A neutral H_i center in Cu3Ni (I4/mmm, No. 139) (32-atom cell, Cu-rich) was studied in HSE06 hybrid DFT (remark: doubtful: it includes the strain energy of another functional's geometry), where its energy of formation equals 0.0 eV.
Within PET-MAD-S 1.6 (machine-learned potential), the AuCsSe3 (0 0 1) surface (C2/c, No. 15) (7.1 Å film) is found to have a surface energy σ of 0.1 J m⁻².
Within r2SCAN meta-GGA, the (11-20) surface of Hf2ZrTiN4 (P3m1) (6.2 Å film) is found to have a N(E) within ~0.2 eV of EF of 0.513 states/eV per atom.
A neutral V_Al center in AlSCl (P21/m, No. 11) (48-atom cell) was studied in HSE06+D3 (remark: doubtful), where its computed widest DOS gap near the Fermi level EF equals 2.111 eV.
Ba2PI (R-3m, No. 166) was studied in DFT (PBEsol), where its second-order elastic constant C13 equals 20.03 GPa, its second-order elastic constant C33 equals 41.60 GPa, its second-order elastic constant C44 equals 18.04 GPa, its polycrystalline Poisson's ratio ν (Hill average) equals 0.273, its polycrystalline longitudinal sound velocity equals 3.256 km/s and its polycrystalline shear wave velocity equals 1.819 km/s.
In the lab, undoped InGaO3 (β-Ga2O3 type, C2/m) shows a band gap of 3.3 eV (approximate). Al substituting for Ga in hexagonal InGaO3 (P63/mmc) (12.5% Al) was studied in HSE06 hybrid DFT, where its computed widest DOS gap near the Fermi level EF equals 3.380 eV and its computed gap between the highest occupied and lowest unoccupied levels equals 3.380 eV.
Within r2SCAN meta-GGA, the (110) surface of Hf5Zn (P4/mmm) (4.4 Å film) is found to have a workfunction of 4.1 eV.
Within PBEsol+DMFT, Ti8SnGeN4O2 (Imm2) is found to have a maximum long-time d-shell magnetic moment in the paramagnetic phase of 0.139 μ_B, a largest instantaneous d-shell moment m_inst of 1.551 μ_B and a m*/m_band of 1.218.